DFT results

Li2CuSb (F-43m, cubic); MACE-MPA-0 (machine-learned potential); formation energy -0.4 eV per atom
Pb2CSi (R3m, rhombohedral); GGA-PBEsol; calculated band gap 0.0 eV
HfSnH4 (R-3m); PET-MAD-S 1.6 (machine-learned potential); formation energy 0.1 eV per atom
BiSbSeTe2, sheet; PBE+D3(BJ) (remark: doubtful); ionization energy 5.1 eV